{"compound": "zinc metagermanate (ZnGeO3)", "space_group": "R-3c, no. 167", "method": "MACE-MPA-0 (machine-learned potential)", "average volume per atom [A^3/atom]": 9.9}
{"compound": "Mg2SnSiN4", "space_group": "I-42m, no. 121", "system": "+0.5% [001] uniaxial strain", "method": "LAK", "average volume per atom [A^3/atom]": 12.2}
{"compound": "B4NP2As", "space_group": "Pmm2, no. 25", "system": "P = 3 GPa", "method": "r²SCAN+D3(BJ)", "average volume per atom [A^3/atom]": 13.5}
{"compound": "Y2NiPdGa", "space_group": "Imm2, no. 44", "method": "DFT (PBEsol)", "average volume per atom [A^3/atom]": 19.0}